First-principles data

Compound, Space group, Case, Method, Remark, Result
anatase (TiO2), -, "Cu at the Ti position (CuTi), charge 0, spin 3/2, about C2v symmetry, nucleus: Ti with 6 O at 1.81 to 2.10 Å, 3.15 Å from the atom with the most spin, mean of 2 alike", HSE06, "hardly checked against measurements for such a metal; a lower, rearranged state exists", isotropic ⁴⁷Ti hyperfine coupling a 1.48 MHz; axial ⁴⁷Ti hyperfine coupling b (A∥ = a + 2b) -0.14 MHz
"missing O atom with N added, near the boundary of amorphous HfO2 on amorphous InGaZn4O7", -, 0.2 Å into the amorphous HfO2 from interface 1, HSE06, one site in one model; the defect moves or rebonds away from this site; a lower structure may be missing; includes a wider rearrangement of the stack; not checked against measurements, binding energy (positive if bound) relative to a free N atom (charge +2 before and after) 0.69 eV; binding energy (positive if bound) relative to a free N atom (Fermi level at the VBM of amorphous InGaZn4O7) 1.70 eV; binding energy (positive if bound) relative to a free N atom (Fermi level at mid-gap of amorphous InGaZn4O7) 0.69 eV
3C-SiC, -, "vanadium at the Si position, charge +1, no free-carrier scattering, 1e20 defects/cm³", PBEsol (partly with r2SCAN force constants) + T-matrix and Boltzmann transport, "the same calculation in r2SCAN missed its lab check on dopants that give free carriers; the defect's scattering is probably a little low; may not be converged in the phonon mesh; from a small supercell, whose images affect the defect strongly", lattice thermal conductivity at 300 K (with only the defect's force-constant change) 339 W/(m K)
bare Cu(111), -, "N atom (in C4H13AlN; bonded to 3 C and Al) of reacted AlH3(NEtMe2) (split into C4H13AlN (on Cu) and H (on Cu)), coverage 1.14 per nm²", r2SCAN ΔSCF on r2SCAN+rVV10 geometries, not checked against measurements; other products may be lower, "initial-state part of the N 1s shift (relative to N bonded to 3 C and Al in gaseous AlH3(NEtMe2), after adding the adsorbate-free surface's work function) 1.50 eV"
the CsCl-type RuAl(110) / CsCl-type IrAl(110) junction, -, "listed from the bottom up, strained by up to 0.2%, close-packed rows parallel", r2SCAN, an idealized interface, interlayer spacing (between the lower RuAl and the upper IrAl) 2.11 Å; shortest Al-Al distance (between the lower RuAl and the upper IrAl) 2.98 Å; shortest Al-Ir distance (between the lower RuAl and the upper IrAl) 2.65 Å; shortest Ru-Al distance (between the lower RuAl and the upper IrAl) 2.52 Å; shortest Ru-Ir distance (between the lower RuAl and the upper IrAl) 2.99 Å
β-Si3N4(0001) with 6.0 NH2 and 6.0 NH per nm², -, "reaction N-H* + WF6 → N-WF5* + HF (first ligand exchange), 1.50 nm² cell", transition-state theory on RPBE//r2SCAN+rVV10, r2SCAN+rVV10 missed its lab check on barriers; other bonds change too, "log10 of the rate of crossing the barrier in s⁻¹ (from the gas at 1 Torr, per free site, 100 °C) -15.6; log10 of the rate of crossing the barrier in s⁻¹ (from the gas at 1 Torr, per free site, 200 °C) -12.2; log10 of the rate of crossing the barrier in s⁻¹ (from the gas at 1 Torr, per free site, 300 °C) -10.0; log10 of the rate of crossing the barrier in s⁻¹ (from the gas at 1 Torr, per free site, 400 °C) -8.4"
5-layer stack of WS2 in AbA BcB CaC AbA CaC stacking, -, "sites lettered from the bottom, anions in capitals", rev-vdW-DF2 with spin-orbit coupling, not checked against measurements, conduction band minimum relative to the vacuum above (at 0.53 of the way from Γ to K) -4.423 eV; share of the conduction band minimum on layer 1 from the bottom 32 %; share of the conduction band minimum on layer 2 from the bottom 38 %; share of the conduction band minimum on layer 3 from the bottom 20 %; share of the conduction band minimum on layer 4 from the bottom 6 %; share of the conduction band minimum on layer 5 from the bottom 2 %
bare Ru(0001) surface, -, "surface Ru atom (bonded to 9 Ru, and to Cl of the adsorbate; level with the adsorbate-free surface's top heavy atom; one of 7 alike) beside the adsorbed product of the step TiCl4 → TiCl3* + Cl*, coverage 0.99 per nm²", r2SCAN ΔSCF on r2SCAN+rVV10 geometries, "its lab check passed, but had no case like this; the product may have lower forms", "core-level Ru 3d5/2 binding energy (from the Fermi level, calibrated to one measured line) 279.68 eV; core-level Ru 3d5/2 binding-energy shift (relative to the substrate's own line) -0.32 eV; initial-state part of the Ru 3d5/2 shift (relative to the substrate's own line) -0.25 eV; final-state (screening) part of the Ru 3d5/2 shift (relative to the substrate's own line) -0.07 eV"
reaction MoBr2(CO)(g) → MoBr(CO)(g) + Br(g), -, -, ωB97M-V//ωB97X-D3(BJ), not checked against measurements, bond dissociation energy at 0 K 2.95 eV
gaseous SiCl2Br2, -, name: dibromodichlorosilane, binary-encounter-Bethe (BEB) theory on Hartree-Fock orbitals with an ωB97M-V threshold, not checked against measurements, "electron-impact ionization rate coefficient (Maxwellian electrons, kT = 2 eV) 2.5e-16 m³/s; electron-impact ionization rate coefficient (Maxwellian electrons, kT = 3 eV) 2.6e-15 m³/s; electron-impact ionization rate coefficient (Maxwellian electrons, kT = 5 eV) 2e-14 m³/s; electron-impact ionization rate coefficient (Maxwellian electrons, kT = 10 eV) 1.1e-13 m³/s"
pristine W(110), -, "reaction AlMe3 → AlMe2* + Me* (AlMe3 = trimethylaluminium), 1.13 nm² cell, gas at 10 Pa", transition-state theory on optB88-vdW//r2SCAN+rVV10, r2SCAN+rVV10 missed its lab check on sticking probabilities; an upper limit; no saddle was found, log10 of the reaction probability per collision (250 °C) 0.0
the gas-phase reaction Rh(MeCp)(CO)2 + NH3 → Rh(NH2)(CO)2 + MeCpH, -, -, transition-state theory on ωB97M-V//PBE0-D3(BJ), not checked against measurements; the saddle lies below the separated products; the barrier from the reactants' complex may be much higher, log10 of the rate per molecule in s⁻¹ under 100 Pa of the co-reactant (200 °C) -12.3; log10 of the rate per molecule in s⁻¹ under 100 Pa of the co-reactant (300 °C) -9.7; log10 of the rate per molecule in s⁻¹ under 100 Pa of the co-reactant (400 °C) -7.9
one H2 molecule on free-standing monolayer h-BN with a single B vacancy, -, dissociated and chemisorbed, HSE06-D3(BJ) on r2SCAN+rVV10 geometries, "one such state, which may not be the lowest", net spin moment 1 μB; calculated gap between the filled and empty levels at Γ (in a periodic sheet of 71 atoms) 2.30 eV
ZnInGaO4 (zinc indium gallium oxide), R3m, interstitial Ti (Ti(i)), HSE06, a lower state may be missing; the guest may have taken a host atom's site; this method missed its lab check on levels, emission width at 300 K (hole capture at charge +3) 0.74 eV
amorphous InZnO_x (In/Zn = 1/3), -, "Zn atom (bonded to 4 O; 2.59 Å from the defect) at interstitial H (charge -1; as H on metal; nearest metals Zn at 1.7 Å, In at 1.9 Å, Zn at 2.6 Å, Zn at 2.8 Å and Zn at 3.2 Å)", r2SCAN, "not checked against measurements; a learned potential made the glass; usually not the lowest form at this charge; without the cell's charged background, about 0.2 eV higher per unit of positive charge; with the core hole its sign may differ", initial-state Zn 1s binding-energy shift (relative to its element's mean in the defect-free film) -0.10 eV; initial-state Zn 1s binding-energy shift (relative to the same atom without the defect) -0.02 eV
bond scission in SiH2Br* yielding SiH2* + Br* on hexagonal MoSi2(10-11) terminated by Si atoms, -, -, harmonic transition-state theory on RPBE//rev-vdW-DF2, -, log10 of the forward rate constant in s⁻¹ (200 °C) 11.6; log10 of the forward rate constant in s⁻¹ (300 °C) 11.8; log10 of the forward rate constant in s⁻¹ (400 °C) 11.9
clean silicon (001) 2×1 surface with SB steps of the rebonded type, -, "reaction AsH3(g) → AsH2* + H* (dissociative adsorption) at two neighbouring rebonded atoms at a step's foot (bare Si and bare Si), 4.73 nm² cell", rev-vdW-DF2//r2SCAN+rVV10, "not checked against measurements; the steps were kept buckled, though a level form with spins is lower in some methods", adsorption energy before reaction (negative if bound) -0.48 eV
CsCl-type NiAl(110)–O–CsCl-type NiAl(110) junction with 15.5 O atoms per nm², -, "listed from the bottom up, close-packed rows parallel", PBEsol, the same calculation in r2SCAN missed its lab check; an idealized interface; the parted faces rebuild; a lower structure may exist, work of separation (at the weakest cut) 2.21 J/m²
short-circuited MoN(0001)/Ga0.67Sc0.33N(0001)/MoN(0001) capacitor with a wurtzite film and N-terminated electrodes, -, "8 cation planes thick, ordered alloy with zigzag chains of the rarer cation, NiAs-type MoN strained to fit the film, abrupt single-domain model", r2SCAN+rVV10, the same calculation in HSE06 missed its lab check; an electrode reconstructed, electron barrier (interface that the polarization points away from) 2.91 eV; electron barrier (interface that the polarization points toward) 2.68 eV; hole barrier (interface that the polarization points away from) 0.55 eV; hole barrier (interface that the polarization points toward) 0.78 eV
the gas-phase dissociative electron attachment e⁻ + AlMe(OMe)2 → AlMe(OMe) + OCH3⁻, -, -, PBE0-D3(BJ)//ωB97X-D3(BJ), not checked against measurements, thermochemical threshold energy at 0 K 3.25 eV
diffusion of the Al vacancy along the metastable form of the coincidence interface of Al-terminated θ-CuAl2(001) with Ta-terminated WC-type TaN(0001), -, "matched at 3:15 surface cells, rotated by 15°, TaN strained by 0.1% and -3.7%", r2SCAN, this method missed its lab check; an idealized interface; may depend on the cell's width; the clean interface may be only metastable, segregation energy from the same defect in bulk CuAl2 (negative if bound) -1.32 eV
gas-phase reaction ScBr3 → ScBr2 + Br, -, -, a collision-limit estimate on CCSD(T)//PBE0-D3(BJ) with Lindemann falloff, not checked against measurements; the program warned about an electronic state, "log10 of an upper bound on the rate constant in s⁻¹ (300 °C, in 100 Pa of N2) -27.1"
"hydroxylated monoclinic HfO2(001), with 7.6 bridging OH per nm²", -, "band of the antisymmetric Hf-O stretch of O bonded to three Hf (mixed with the skeletal bend at Hf bonded to seven O; the 3rd highest in wavenumber of 3 such; one mode per cell) at the reacting site after the step O-H* + HfCl4 → O-HfCl3* + HCl, 1.1 nm² cell", PBEsol, "not checked against measurements; the product may have lower forms; less sure, as it couples to atoms that were held", "infrared intensity (per cell, field normal to the surface) 0.3 km/mol"
gas-phase dissociation AlF3(py) → AlF2(py) + F, -, py: pyridine, ωB97M-V//ωB97X-D3(BJ), not checked against measurements, bond dissociation energy at 0 K 7.22 eV
substitutional molybdenum on an iridium site in a-Ir45Ta55, -, mean over sites, RPBE on r2SCAN geometries, not checked against measurements; a learned potential made the glass; only 2 sites gave a value; sites were chosen for an easy hop of the host's atom, binding energy to a neighbouring Ir vacancy (positive if they attract) -0.17 eV
BaRh2B2 (barium rhodium boride), I4/mmm, r2SCAN structure, HSE06, -, mean Fermi velocity 6.45 ×10⁵ m/s
the reaction 23 Mo(s) + Mo(CH2CHCHCH2)3(g) → 12 Mo2C(s) + 9 H2(g), -, -, rev-vdW-DF2, "this method missed its lab check, putting depositions too far uphill", electronic reaction energy -8.27 eV; reaction free energy with each gas at 1 bar (200 °C) -14.92 eV; reaction free energy with each gas at 1 bar (300 °C) -15.85 eV; reaction free energy with each gas at 1 bar (400 °C) -16.83 eV
clean α-Al2O3(0001) surface, -, "ordered monolayer of the thiol C6H5F9S (R-SH → RS* + H*, R = 1H,1H,2H,2H-perfluorohexyl, H* on a surface anion)", r2SCAN+rVV10 on rev-vdW-DF2 geometries, this kind of calculation missed its lab check, "packing density with the lowest energy per molecule (out of 2.04, 2.56 and 3.41) 2.04 molecules/nm²"
Al adatom on a freestanding 2H-MoS2 monolayer, -, -, r2SCAN+rVV10, depends on the cell's size; a carrier spreads over the cell; not checked against measurements, formation energy when neutral (from fcc Al) 2.07 eV
a shorted capacitor of polar (Pca21) Hf0.5Zr0.5O2 (001) between N-ended MoN(0001) electrodes, -, "8 cation planes thick, ordered alloy, NiAs-type MoN strained to fit the film, abrupt single-domain model, polarization counted from cubic fluorite, planes counted from the interface that the polarization points away from", r2SCAN+rVV10, not checked against measurements; the electrode is strained by up to 8.1%; an electrode reconstructed, out-of-plane polar cation-anion offset in cation plane 2 0.26 Å; out-of-plane polar cation-anion offset in cation plane 3 0.30 Å; out-of-plane polar cation-anion offset in cation plane 4 0.31 Å; out-of-plane polar cation-anion offset in cation plane 5 0.32 Å; out-of-plane polar cation-anion offset in cation plane 6 0.33 Å; out-of-plane polar cation-anion offset in cation plane 7 0.33 Å
anatase polymorph of TiO2 with 2 O-site vacancies and substitution of 2 Ti by Zn per 8 formula units, -, "lowest arrangement found, stress-free, space group P21, the ideal anatase cell's axes a ≤ b, single domain at 0 K and fixed strain", r2SCAN+rVV10 with PBEsol's Born charges and ε∞, this method missed its lab check; the anatase cell is probably only metastable; the anatase cell is partly reconstructed, mean static permittivity 19.6; static permittivity along a 15.4; static permittivity along b 23.7; static permittivity along c 19.6
K, Fm-3m, r2SCAN structure, LAK + Boltzmann transport with a constant mean free path, the same calculation in r2SCAN missed its lab check, apparent carrier density from the size of the mean Hall coefficient at 295 K 1.30 ×10²² cm⁻³; Hall mobility at 295 K per nm of mean free path 2.09 cm²/(V s)